Simulation summary

crystal & method & remark & computed gap with tail states [eV] \\
\hline
amorphous Si66Mg34 oxide & r2SCAN & a learned potential made the glass & 4.442 \\
amorphous Al39Si36Sr25 oxide & HSE06 & a learned potential made the glass & 5.203 \\
Si$_{0.53}$Sr$_{0.4}$Sc$_{0.07}$O$_{1.565}$ glass & HSE06 & a learned potential made the glass & 5.556 \\
amorphous La51Al26Si14Ta9 oxide & HSE06 & a learned potential made the glass & 5.467 \\